Computed values

| Compound | Symmetry | System | Theory | d(Co–Co) (most elongated Co–Co bond, shear strain γ = 16.2%) [Å] | d(Co–Co) (most elongated Co–Co bond, shear strain γ = 17.5%) [Å] | d(Co–Co) (most elongated Co–Co bond, shear strain γ = 19.2%) [Å] | d(Co–Co) (most elongated Co–Co bond, shear strain γ = 21%) [Å] |
|---|---|---|---|---|---|---|---|
| equiatomic iron-cobalt | Pm-3m | in shear on (110) along [1-11], other stresses relaxed | GGA-PBEsol | 3.089 | 3.116 | 3.155 | 3.198 |